DFT results

interstitial O near SiO2 on the (0001) and (000-1) faces of 4H-SiC (4.6 Å from interface 1 into the 4H-SiC, Si-face (0001) 4H-SiC in contact with SiO2, 1×C + 1×Si bonds for Q = 0, 3×Si bonds for Q = -2) was studied in HSE06 hybrid DFT (remark: one site in one model; shallow levels aren't counted), where its favoured charge state with the Fermi energy at the 4H-SiC VBM equals 0.00 e and its equilibrium charge state at EF = EC in 4H-SiC equals -2 e.